We ran r2SCAN meta-GGA on InBiO2 in P63/mmc (-3.6% biaxial strain in the (11-20) plane) and found that its lattice constant a is 3.294 Å, its lattice constant c is 13.32 Å, its density is 9.124 g/cm³, its mean distance to the nearest neighbour is 2.184 Å, its shortest distance from In to its first shell of neighbours is 2.143 Å and its longest distance from In to its first shell of neighbours is 2.213 Å.

When Ag2HgGeS2Te2 in Fmm2 is calculated with DFT (PBEsol) (remark: without LO-TO splitting), the top optical phonon is 318 cm⁻¹.

We ran r2SCAN meta-GGA on Ti6AgIn in Pm-3 and found that its volume is 17 Å³ per atom.

When GaAl2N2Sb in P21 (same cell size and shape as GaAl2N2As) is calculated with r2SCAN meta-GGA, the mean distance to the nearest neighbour is 1.999 Å and the mean distance from the Sb site to its 4 nearest neighbours is 2.594 Å.

We ran PET-OMAD-S (machine-learned potential) on ZnIn4N4S in R3m and found that its volume is 16 Å³ per atom.

We ran RPA@r2SCAN on Rb2HCl in P4/mmm and found that its energy of mixing from RbCl and RbH in the Fm-3m structure is 27.88 meV/atom.

When lithium niobite (LiNbO2) (under biaxial strain of +1% in the (10-10) plane) is calculated with r2SCAN meta-GGA, the static permittivity is 16.

We ran r2SCAN meta-GGA on Ti4C2SSe in P-6m2 and found that its resistivity at 300 K is 20 μΩ cm.

When Ti3Au2Pb in P4/mmm is calculated with r2SCAN meta-GGA, the lattice constant a is 3.117 Å, the lattice constant c is 11.51 Å, the density is 11.05 g/cm³, the mean distance to the nearest neighbour is 2.878 Å and the mean distance from Pb to its 12 nearest neighbours is 3.117 Å.

When SrLaNaSSe2 in Cmcm is calculated with PET-OMAD-S (machine-learned potential), the energy of formation is -1.7 eV per atom.

When LaFe2Ge2 in I4/mmm is calculated with DFT (PBEsol) (remark: without LO-TO splitting), the top optical phonon is 318 cm⁻¹.

We ran HSEsol on CuInSn in P21/m and found that its density of states within about 0.2 eV of the Fermi level is 0.246 states/eV per atom.

When Be2Cd2S3Se in P3m1 is calculated with DFT (PBEsol) (remark: without LO-TO splitting), the top optical phonon is 607 cm⁻¹.

We ran DFT (PBEsol) on Ba2ScHfO6 in Fm-3m and found that its Poisson's ratio (Hill average) is 0.267, its longitudinal speed of sound in a polycrystal is 6.064 km/s, its transverse speed of sound in a polycrystal is 3.420 km/s and its elastic Debye temperature is 466.4 K.

When WC-type hafnium monosulfide is calculated with DFT (PBEsol), the volume is 17 Å³ per atom.

We ran HSE12 on Gd2BiO2 in I4/mmm (+1% uniaxial strain along [001]) and found that its theoretical band gap is 0.0 eV.